First-principles data

## the gas-phase dissociative ionization e⁻ + SiMe2(NMe2)2 → SiMe(NMe2)2 + CH3⁺ + 2 e⁻
PBE0-D3(BJ)//ωB97X-D3(BJ) results
remark: not checked against measurements
thermochemical threshold energy at 0 K: 13.76 eV